Calculated properties

With LAK on r²SCAN geometries, we obtain for an O atom (bonded to 3 Ga; 3.98 Å from the defect) at an O vacancy holding two H (charge 0; as two H on metals; the missing O was bonded to 3 Ga; nearest metals Ga at 1.7 Å, Ga at 1.9 Å, Ga at 2.1 Å, Ga at 2.9 Å and Ga at 3.2 Å) in amorphous Ga2O3 (remark: such values missed their lab check; a learned potential made the glass) a ¹⁷O quadrupole coupling C_Q (eQV_zz/h) of 4.15 MHz. With LAK on r²SCAN geometries, we obtain for an O atom (bonded to 2 In, 1 Ga and 1 Zn; 2.79 Å from the defect) at an O vacancy holding one H (charge -1; as H on metal; the missing O was bonded to 1 Ga and 2 Zn; nearest metals In at 1.6 Å, In at 1.8 Å, Zn at 1.9 Å, Zn at 3.5 Å and In at 3.6 Å) in a-InGaZnO (In:Ga:Zn = 5:1:3) (remark: such values missed their lab check; a learned potential made the glass; it may ionize in a larger cell; metals trap two of the electrons, and in HSE06 such forms are almost never as stable as charge +1) a ¹⁷O quadrupole coupling C_Q (eQV_zz/h) of 3.27 MHz. With HSE06 on r²SCAN geometries, we obtain for an O atom (bonded to 1 In and 2 Ga; 4.00 Å from the defect) at interstitial H (charge +1; as a hydroxyl; nearest metals Zn at 2.5 Å, Zn at 2.5 Å, In at 2.6 Å, Zn at 2.7 Å and Ga at 3.1 Å) in amorphous InGaZnO4 (remark: such values missed their lab check; a learned potential made the glass; includes a lasting rearrangement of the glass) a ¹⁷O quadrupole coupling C_Q (eQV_zz/h) of 5.18 MHz. With r2SCAN, we obtain for an O atom (bonded to 2 In and 2 Zn at 2.03 to 2.12 Å) in a-InGaZnO (In:Ga:Zn = 1:1:2) (no defects, quench #6) (remark: such values missed their lab check; a learned potential made the glass) a ¹⁷O quadrupole coupling C_Q (eQV_zz/h) of -3.23 MHz and an electric-field-gradient (EFG) asymmetry η of 0.69. Calculations on an O atom (bonded to 2 In and 1 Ga; 3.19 Å from the defect) at an O vacancy holding one H (charge -1; as H on metal; the missing O was bonded to 2 In and 1 Ga; nearest metals In at 1.4 Å, In at 1.9 Å, Ga at 2.2 Å, In at 3.4 Å and In at 3.4 Å) in amorphous In-Ga oxide (In:Ga = 2:1) with HSE06 on r²SCAN geometries (remark: such values missed their lab check; a learned potential made the glass; metals trap two of the electrons, and in HSE06 such forms are almost never as stable as charge +1) yield a ¹⁷O quadrupole coupling C_Q (eQV_zz/h) of 4.11 MHz. Calculations on an O atom (bonded to 3 In; to 4 In without the defect; 2.94 Å from the defect) at interstitial H (charge -1; as a hydroxyl; nearest metals In at 2.6 Å, In at 2.8 Å, Zn at 2.8 Å, In at 2.9 Å and Zn at 3.0 Å) in amorphous In-Ga-Zn oxide (In:Ga:Zn = 4:2:3) with HSE06 on r²SCAN geometries (remark: such values missed their lab check; a learned potential made the glass; it may ionize in a larger cell; metals trap two of the electrons, and in HSE06 such forms are almost never as stable as charge +1; the sign means little, as η is near 1) yield a ¹⁷O quadrupole coupling C_Q (eQV_zz/h) of 5.00 MHz. Calculations on an O atom (bonded to 2 In and 1 Ga; 2.58 Å from the defect) at an O vacancy (charge +2; the missing O was bonded to 4 In and 1 Ga; nearest metals Ga at 2.2 Å, In at 2.2 Å, In at 2.4 Å, In at 2.5 Å and In at 2.6 Å) in amorphous In-Ga oxide (In:Ga = 3:1) with HSE06 on r²SCAN geometries (remark: such values missed their lab check; a learned potential made the glass; includes a lasting rearrangement of the glass) yield a ¹⁷O quadrupole coupling C_Q (eQV_zz/h) of 4.93 MHz. Calculations on an O atom (bonded to 4 In; 2.77 Å from the defect) at an O vacancy (charge +2; the missing O was bonded to 3 In; nearest metals In at 2.5 Å, In at 2.7 Å, In at 2.8 Å, In at 2.9 Å and In at 3.6 Å) in In2O3 (amorphous) with HSE06 on r²SCAN geometries (remark: such values missed their lab check; a learned potential made the glass) yield a ¹⁷O quadrupole coupling C_Q (eQV_zz/h) of 2.59 MHz.